Computed values

formula & symmetry & system & theory & remark & result \\
\hline
near-interface Ge dangling bond with two Si and one Ge back-bonds at SiO$_2$ on strain-relaxed Si$_{0.5}$Ge$_{0.5}$(001) & - & 0.5 Å into the Si0.5Ge0.5 from interface 2, total charge 0, reaction: Ge• + H2O → Ge-OH + H & HISS & one path at one site in one model; the released atom ends up bonded, not free; not checked against measurements & energy of the reaction-path starting point relative to the neutral dangling bond and H$_2$O at infinite separation -0.03 eV; transition-state energy relative to the isolated neutral dangling bond and gas-phase H$_2$O 1.39 eV; energy of the reaction-path end point relative to the neutral dangling bond and H$_2$O at infinite separation 0.30 eV \\
formation of [Sn(C$_6$H$_5$O$_7$)(OH)$_3$]²⁻ and 3 H$_2$O from [Sn(OH)$_6$]²⁻ and C$_6$H$_8$O$_7$ in aqueous solution & - & ligand, in any protonation state: citrate & r²SCAN-D4/SMD//B3LYP-D4 with 12 explicit outer waters & not checked against measurements, and ωB97M-V/SMD's mean absolute error on binding constants is 2.5 log units & decimal logarithm of the equilibrium constant K at 25 °C 14.2 \\
rutile GeO2 & P42/mnm & interstitial B, charge +3, no free-carrier scattering, 1e20 defects/cm³, averaged over directions & HSE06 (partly with r²SCAN force constants) + T-matrix and Boltzmann transport & the same calculation in r2SCAN missed its lab check on dopants that give free carriers; the defect's scattering is probably a little low & lattice contribution to the thermal conductivity at 200 K 57.0 W/m-K; lattice contribution to the thermal conductivity at 400 K 28.4 W/m-K; lattice contribution to the thermal conductivity at 600 K 19.3 W/m-K \\
interstitial H near the interface of Si3N4 on the polar faces of GaN & - & 4.9 Å into the GaN from interface 2, the N face, (000-1), of GaN against Si3N4, bonded to 1 N at charge +1, bonded to 3 Ga at charge -1 & HSE06 & one site in one model; one charge is only metastable; this method missed its lab check; includes rebonding & ΔQ (+1/-1) 8.1 amu^½ Å \\